bare anatase TiO2(101), surface Ti atom (bonded to 5 O, and to O of the adsorbate; 0.7 Å below the adsorbate-free surface's top heavy atom) beside intact adsorbed H2O, coverage 0.86 per nm² / HSE06 ΔSCF on r2SCAN+rVV10 geometries (remark: its calibration, in a metal, may not carry over; less sure for a transition metal in a compound) / E<sub>B</sub>(Ti 2p3/2) (adsorbate-free surface E<sub>vac</sub> = 0, calibrated to one experimental line): 463.74 eV